Computed values

- BaCaTi2O6 in P4/mmm, tetragonal, (110)-plane biaxial strain: +1.5%: DFT-r2SCAN strain normal to the (110) plane -0.889 %
- LaPdGa6 in P4/mmm, tetragonal, (110)-plane biaxial strain: -2.4%: DFT-PBE strain normal to the (110) plane 3.213 %
- BaCaNb2O6 in P4/mmm, tetragonal, (110)-plane biaxial strain: +0.75%: DFT-PBEsol strain normal to the (110) plane -0.704 %
- RuIrSi4 in P4/mmm, tetragonal, (110)-plane biaxial strain: -1%: DFT-PBE strain normal to the (110) plane 1.879 %
- KHF2 in I4/mcm, tetragonal, (110)-plane biaxial strain: -2.4%: DFT (LDA) strain normal to the (110) plane 1.797 %
- B2 FeAl, (110)-plane biaxial strain: -2%: DFT-PBEsol (remark: doubtful) strain normal to the (110) plane 1.087 %
- Mg2CdZnSe4 in P4/mmm, tetragonal, (110)-plane biaxial strain: -0.75%: DFT-r2SCAN strain normal to the (110) plane 0.517 %
- Ge3C in P-4m2, tetragonal, (110)-plane biaxial strain: -1.2%: DFT-PBEsol strain normal to the (110) plane 0.931 %